HSE06 run on Sr2Pd2Ga, (100) film, about 10 Å thick (on the ordered crystal's own axes), with Ca for the outermost Sr finished: calculated electronic band gap = 0.0 eV